Simulation summary

Within r2SCAN, Al3N6Pm8 [#164] is found to have a cell volume per atom of 18.6 Å^3/atom.